CaO2 in C2/c, No. 15 was studied in AM05, where its energy difference ΔE with respect to the Immm phase equals -17.60 meV atom⁻¹.